DFT results

KMgBiTe (space group P4/nmm) by the learned potential PET-MAD, at its own relaxed structure and not DFT's → MLIP-relaxed volume 34.73 Å³ per atom, ML-potential energy of formation for structures optimised with the same potential -0.678 eV atom⁻¹, machine-learned force field energy above the hull of competing phases at MLFF-optimised geometries 204 meV per atom
RhO(OH) (space group Pmn21) by r²SCAN → atomic volume 8.3 Å³ per atom
Sc<sub>2</sub>RuSi (space group Fm-3m, no. 225) by phonons alone in r2SCAN, at 300 K → electronic mean free path ℓ at T = 300 K calculated with r²SCAN 5.0 nm
BiNbO<sub>4</sub> (space group C2/c, no. 15) by r²SCAN → formation enthalpy -2.29 eV atom⁻¹
InBO<sub>2</sub> (space group P2<sub>1</sub>, no. 4) by optB86b-vdW → net magnetic moment μ 0.00 μB per atom
SiP<sub>2</sub>O<sub>7</sub> (space group P6<sub>3</sub>/m, no. 176) by HSE06 → theoretical minimum direct energy gap 8.19 eV
PbNi(CN)<sub>4</sub> (space group P2/c, no. 13) by r2SCAN+rVV10 → atomic volume 16.6 Å³ per atom
Ac2CoFeO6 (space group Fm-3m) by r2SCAN+U → largest site-resolved magnetic moment 3.91 μB, saturation magnetization 0.00 T, energetic preference for ferromagnetism over the lowest-lying alternative ordering -1 meV per magnetic atom